[DFT (r2SCAN)] cesium zinc fluoride (CsZn₃F₉) (space group P6/mmm): average partial charge on cesium by Bader partitioning = 0.94 e, average partial charge on zinc by Bader partitioning = 1.71 e, average partial charge on fluorine by Bader partitioning = -0.68 e
[DFT (r2SCAN)] Ta-Au-Zn compound TaAuZn (space group P4/nmm): average partial charge on tantalum by Bader partitioning = 0.56 e, average partial charge on gold by Bader partitioning = -0.80 e, average partial charge on zinc by Bader partitioning = 0.24 e
[DFT (r2SCAN)] Ba2CuAu (space group Pmc21): average partial charge on barium by Bader partitioning = 1.09 e, average partial charge on copper by Bader partitioning = -0.81 e, average partial charge on gold by Bader partitioning = -1.36 e
[DFT (r2SCAN)] NbRh4In3 (space group I4/mmm): average partial charge on niobium by Bader partitioning = 1.41 e, average partial charge on rhodium by Bader partitioning = -0.78 e, average partial charge on indium by Bader partitioning = 0.57 e